r2SCAN on r2SCAN+rVV10 geometries predicts that 2H-MoTe2 (P63/mmc) containing 1.6×10²¹ cm⁻³ substitutional F_Te defects (6.25% of Te sites) (bulk layered crystal, periodic array of neutral dopants, at the undoped r2SCAN+rVV10 lattice, site symmetry 3m, no spin-orbit coupling) (remark: not checked against measurements; another form is close in energy, and other methods may prefer it) has a percentage contribution of fluorine to the conduction band minimum (CBM) of 0.3 % and a CBM spin splitting (minority − majority) of 0.067 eV.